DFT results

Li3Mn2ZnAs3 (P3m1, #156) | HSE06 | calculated band gap: 1.59 eV